DFT results

Compound, Symmetry, System, Functional, Remark, Result
Cd3HgS2Te2, P3m1, "(11-20) facet, 4.4 Å thick film", r2SCAN+D3(BJ), -, ionization potential 5.87 eV
hexagonal FeGe, P6/mmm, "Al substituting for Fe, 1 in 18", PBEsol+DMFT, -, largest lasting moment of a d shell in the paramagnet 1.287 μB; largest instantaneous moment of a d shell 2.026 μB
SrLa2O4, Fd-3m, "Sc substituting for La, 1 in 8", vdW-DF2, doubtful: it includes the strain energy of another functional's geometry, substitution energy 0.04 eV
YScAl2N4, R3m, "point defect Sr_Y, 1 out of 4", BLYP, doubtful: it includes the strain energy of another functional's geometry, substitution energy 3.79 eV
Y5PdCu4, P4/mmm, "(110) surface, 7.3 Å film", DFT-r2SCAN, -, work function 3.22 eV
IrB, P-6m2, "(11-20) surface, 10.6 Å film", DFT-PBEsol, -, density of states within about 0.2 eV of the Fermi level 0.460 states/eV per atom
Cd6ZnSe3Te4, P1, "point defect Te_i^{×}, 28-atom cell, μi = μi(pure element)", vdW-DF3-opt2, doubtful: it includes the strain energy of another functional's geometry, defect formation energy 1.83 eV
Ti3In, Pm-3n, "point defect Va_In^{×}, 32-atom simulation cell", HISS, -, density of states within about 0.4 eV of the Fermi level 0.940 states/eV per atom
Pb2CdSnSe4, R3m, -, DFT-r2SCAN, -, energy of formation -0.60 eV per atom
CdZn2S3, Imm2, "point defect Va_Zn^{×}, 30-atom simulation cell", vdW-DF-cx, "doubtful: the moment doesn't fit the electron count, so bands are partly filled on this k-mesh", net spin moment of the cell 1.023 μB; largest spin moment on one atom 0.224 μB
BaPb4Te2S3, Imm2, -, DFT-HSE06, -, mean distance from S to its 6 nearest neighbours 3.108 Å
Ni13Al3, Amm2, "point defect Si_Al (next to 2 Al and 10 Ni), 1 out of 6", MACE-MPA-0 (machine-learned potential), -, substitution energy -0.05 eV